Within harmonic transition-state theory on RPBE//rev-vdW-DF2, the decomposition of surface-bound N$_2$O to surface-bound NO and N on Mo(110) with 8.9 coadsorbed Cl atoms per nm² (lateral cell area: 1.12 nm²) (remark: the layer rearranges into a higher form than its reference, and a lower one may exist) is found to have a log10 of the reverse rate constant in s⁻¹ at 300 °C, per site at unit coverages of -0.5 and a log10 of the reactive sticking coefficient at 300 °C, neglecting site blocking by the layer of -10.2.
Within HSE06, Cu at an interstitial site ($\mathrm{Cu_{i}}$) in α-alumina (total magnetization (μB): 1 for q = 0, 0 for q = -1, metastable minimum for q = 0) (remark: one charge is never the lowest (negative U); one vibration describes it poorly; such barriers missed their lab check, and real ones can be far lower) is found to have a classical e⁻ capture barrier (CCD curve crossing, q$_{initial}$ = 0) of 0.04 eV, a Marcus-theory energy barrier to electron capture, initial charge 0 of 0.04 eV and an E$_b$ (Marcus), hole capture, q = -1 of 2.44 eV.
the decomposition of surface-bound HCOOH to surface-bound COOH and H on Ru(0001) with 11.8 coadsorbed F atoms per nm² (lateral cell area: 1.02 nm²) was studied in harmonic transition-state theory on optB88-vdW//rev-vdW-DF2 (remark: the same calculation in rev-vdW-DF2 missed its lab check on clean surfaces' barriers; any barrier to entering the layer is left out), where its log10 of the reactive sticking coefficient at 300 °C, neglecting site blocking by the layer equals -7.2.
Within transition-state theory on r2SCAN+rVV10, a single Hf adatom at an A step (with a square microfacet) of Os(0001) (remark: this method missed its lab check on barriers) is found to have an edge-diffusion jump rate per path along the base of the step at 25 °C of 0.041 s⁻¹, an edge-diffusion jump rate per path along the base of the step at 100 °C of 24 s⁻¹, an edge-diffusion jump rate per path along the base of the step at 250 °C of 35000 s⁻¹ and an edge-diffusion jump rate per path along the base of the step at 400 °C of 2e+06 s⁻¹.
Within LAK on r2SCAN geometries, an O atom (bonded to 2 Ga and 1 Zn; 3.42 Å from the defect) at interstitial H (charge +1; as a hydroxyl; nearest metals Ga at 2.4 Å, Zn at 2.5 Å, Zn at 2.6 Å, Ga at 2.7 Å and Ga at 3.0 Å) in amorphous Ga-Zn oxide (Ga:Zn = 2:1) (remark: such values missed their lab check; a learned potential made the glass; includes a lasting rearrangement of the glass) is found to have a C_Q(¹⁷O) of 5.55 MHz.
Within r²SCAN, a Ga atom (bonded to 4 O; to 5 O without the defect; 2.29 Å from the defect) at interstitial H (charge -1; as a hydroxyl; nearest metals Ga at 2.3 Å, In at 2.3 Å, In at 2.6 Å, In at 2.9 Å and Ga at 2.9 Å) in amorphous In-Ga-Zn-O (In:Ga:Zn = 3:2:1) (remark: not checked against measurements; a learned potential made the glass; it may ionize in a larger cell; metals trap two of the electrons, and in HSE06 such forms are almost never as stable as charge +1; without the cell's charged background, about 0.2 eV higher per unit of positive charge; with the core hole its sign may differ) is found to have an initial-state Ga 1s core-level binding energy shift relative to the Ga average in the defect-free film of -0.04 eV and an initial-state Ga 1s core-level binding energy shift relative to the same atom in the defect-free structure of -0.01 eV.
An O atom (bonded to 1 In and 3 Zn; 2.98 Å from the defect) at an O vacancy (charge +2; the missing O was bonded to 4 In; nearest metals In at 2.3 Å, In at 2.5 Å, In at 2.7 Å, In at 2.8 Å and Zn at 3.1 Å) in non-crystalline In-Zn oxide of metal composition In:Zn = 1:1 was studied in r²SCAN (remark: not checked against measurements; a learned potential made the glass; includes a lasting rearrangement of the glass; without the cell's charged background, about 0.2 eV higher per unit of positive charge; with the core hole its sign may differ), where its initial-state O 1s core-level binding energy shift relative to the O average in the defect-free film equals 0.33 eV and its initial-state O 1s core-level binding energy shift relative to the same atom in the defect-free structure equals 0.27 eV.
Os incorporated on the Ga sublattice ($\mathrm{Os_{Ga}}$) in IGZO (P2/m, no. 10) (Ga and Zn ordered in rows, charge 0, spin 3/2, about Cs symmetry, nucleus: Os with 5 O at 1.95 to 2.22 Å, part of the defect and with the most spin) was studied in DD-PBE0 on HSE06 geometries, where its ∫(ρ↑ − ρ↓) dV over the atom's Voronoi cell equals 2.203 electrons.
the HI adsorbate on Ir(111) with an existing adlayer of 1.9 C5H4Me per nm² (lateral cell area: 1.61 nm²) was studied in RPBE//rev-vdW-DF2 (remark: the same calculation in rev-vdW-DF2 missed its lab check on clean surfaces), where its adsorption energy, with more negative values meaning stronger binding equals 0.37 eV.
The S–vacancy pair ($\mathrm{S_{C}}$–$\mathrm{V_{C}}$) in cubic diamond (carbon) (charge -1, spin 1/2, about D3d symmetry, nucleus: C with 4 C at 1.54 to 1.55 Å, 3.18 Å from the atom with the most spin, mean of 6 alike) was studied in r2SCAN on HSE06 geometries, where its ∫(ρ↑ − ρ↓) dV over the atom's Voronoi cell equals 0.004 electrons.
Within PBEsol on r2SCAN geometries, one impact of a neutral 25 eV Ar atom on Cl/Si$_{0.5}$Ge$_{0.5}$(100)-(2×1) at a coverage of 1 Cl per dimer atom (0° incidence (along the normal), aimed 0.1 Å from the top Si atom, passing an Cl 1.9 Å above the top at 0.64 Å and an Si at the top at 0.10 Å, slab temperature 0 K) (remark: not checked against measurements; a longer run might end differently; one trajectory, not a mean) is found to have a total-energy difference, final state (relaxed slab, departed species at rest) minus initial state (undisturbed slab, free projectile) of 4.28 eV.
Within DD-RSH-CAM, Li incorporated on the Y sublattice ($\mathrm{Li_{Y}}$) in yttrium aluminum nitride (YAl$_3$N$_4$) (Cm, no. 8) (chemically ordered alloy) (remark: a charge may not be stable; not converged with the cell's size) is found to have a no-phonon line energy for hole trapping by the defect in charge state -1 of 2.33 eV, a reorganization energy for hole capture by the q = -1 defect of 1.84 eV and a ΔE$_b$ (classical, nonradiative hole capture, q = -1) of 0.03 eV.
The reaction O(g) → O(surface) on initially clean Nb(110) after adsorption of 19.6 O atoms per nm² (A = 0.92 nm² per surface cell) was studied in RPBE//r2SCAN+rVV10 (remark: r2SCAN+rVV10 missed its lab check; a rebuilt layer, which a real surface needn't reach), where its average reaction energy from zero to this coverage equals -6.88 eV.
an As vacancy near the Al$_2$O$_3$/In$_{0.5}$Ga$_{0.5}$As(001) interface with As termination (1.1 Å into the In0.5Ga0.5As from interface 1, the upper As-terminated (001) face of In0.5Ga0.5As against Al2O3, at a site bonded to 1 Al + 1 Ga + 1 In) was studied in HISS (remark: one site in one model; shallow levels aren't counted), where its preferred charge state in the p-type limit (Fermi level at the In$_{0.5}$Ga$_{0.5}$As VBM) equals 3 e and its stable charge state at the CBM of In$_{0.5}$Ga$_{0.5}$As equals 1 e.
Within PBEsol ΔSCF on HSE06 geometries, an O atom (bonded to 1 Zn at 1.95 Å, 1 Ga at 1.97 Å and 1 In at 2.21 Å; 2.9 Å from the defect's centre; 5.4 Å into the amorphous InGaZnO4 from the interface) at interstitial O (charge -2; 6.4 Å into the amorphous InGaZnO4 from the interface) in a stack of amorphous Al$_2$O$_3$/amorphous InGaZnO$_4$ heterostructure (remark: atoms' shifts narrowly missed their lab check; one small model of the interface; includes a wider rearrangement of the stack) is found to have a core-level shift (CLS) of O 1s from its mean binding energy inside the pristine (defect-free) amorphous InGaZnO$_4$ of -0.92 eV, an oxygen 1s chemical shift excluding final-state screening, referred to the average photoemission line inside the amorphous InGaZnO$_4$ film without the defect of -0.91 eV and a core-hole screening part of the oxygen 1s XPS peak shift from the mean position inside the defect-free amorphous InGaZnO$_4$ layer of -0.01 eV.
Within HSE06, a complex of P incorporated on the Si sublattice and P incorporated on the Si sublattice ($\mathrm{P_{Si}}$–$\mathrm{P_{Si}}$) in beta-silicon nitride (total spin moment of 0 μB in the +2 charge state and 1 μB in the +1 charge state) (remark: one charge is never the lowest (negative U); the pair isn't bound at some charges; other motions may carry the capture; such barriers missed their lab check, and real ones can be far lower) is found to have a Marcus-theory energy barrier to electron capture, initial charge +2 of 0.07 eV.